{"compound": "C₂H₆(ads) on a-SiO₂, OH site density 4.1 /nm²", "system": "molecular adsorption, coverage 0.69 nm⁻²", "method": "r2SCAN+rVV10", "remark": "one small patch, and a learned potential made the glass; the surface is metastable, as it has a lower form", "adsorbate net charge from Bader analysis [e]": 0.01, "vacuum level shift ΔE_vac due to adsorption [eV]": -0.02}
{"compound": "MeNH2 adsorbed on Ru(0001), with a quarter layer of O in hcp hollows (2×2)", "system": "coverage 0.99 per nm², intact", "method": "r2SCAN+rVV10", "adsorbate net charge from Bader analysis [e]": 0.17, "ΔWF on adsorption [eV]": -0.92}
{"compound": "tricarbonyl(2,3-dimethylbutadiene)ruthenium adsorbed on bare Mo(110)", "system": "molecular adsorption, coverage 0.89 nm⁻²", "method": "r2SCAN+rVV10", "remark": "at best metastable, as a reacted form is lower in r2SCAN+rVV10", "adsorbate net charge from Bader analysis [e]": -3.00, "ΔWF on adsorption [eV]": -0.76}
{"compound": "RhCp(CO) adsorbed on Si-terminated MnP-type RhSi(011) (axes b < a < c)", "method": "rev-vdW-DF2", "q_ads (Bader) [e]": -0.25, "adsorption-induced work function shift Δφ for a surface area of 1.58 nm² per adsorbate [eV]": -0.58, "maximum harmonic vibrational wavenumber of the adsorbate [cm^-1]": 3159}